{"formula": "Rh(CH3C(O)CHC(CH2)O)(C2H4)2 adsorbed on Rh(100)", "xc": "rev-vdW-DF2", "remark": "some starts fell apart, so it may be short-lived", "longest C-C bond length in the adsorbate [Å]": 1.51, "longest C-O bond length in the adsorbate [Å]": 1.34, "intramolecular Rh–O bond length of the adsorbed species [Å]": 2.38}
{"formula": "Hf(cyclo[CCHCHCHCH])(CH3)2Cp adsorbed on Si-terminated HfSi(210) (axes b < c < a)", "xc": "rev-vdW-DF2", "remark": "an adsorbate's ring lies on the surface, and has nearly left its metal", "longest C-C bond length in the adsorbate [Å]": 1.46}